First-principles data

[r2SCAN+U] Ba4Mn3PuO12 (C2/m, monoclinic): shortest Mn–O bond length = 1.86 angstrom, shortest Pu–O bond length = 2.17 angstrom, shortest Ba–O bond length = 2.78 angstrom
[r²SCAN] TaCu2 (P6/mmm, hexagonal): Fermi-level density of states g(EF) in the presence of SOC = 0.31 per eV per atom, cohesive energy with SOC = 5.07 eV per atom
[r²SCAN] Ti8C2N3 (C2/m, monoclinic): interband imaginary permittivity ε″ at 0.5 eV = 53, interband imaginary permittivity ε″ at 0.75 eV = 39, interband imaginary permittivity ε″ at 1 eV = 32, interband imaginary permittivity ε″ at 1.25 eV = 27, interband imaginary permittivity ε″ at 1.5 eV = 23, interband imaginary permittivity ε″ at 2 eV = 21
[r²SCAN] ErNi2Si2 (I4/mmm) (remark: 4f levels left out): calculated bandgap energy = 0.00 eV